First-principles data

PBE+U gives Cs2KNiF5 (space group P4/mbm) a maximum atom-resolved spin moment of 1.780 Bohr magnetons.

WC predicts that the V-Mn compound VMn (space group Pm-3m) (+1.8% [001]/[110] shear strain) (remark: doubtful) has a mean density of states in a window of roughly ±0.2 eV centred on EF of 0.361 states/eV per atom.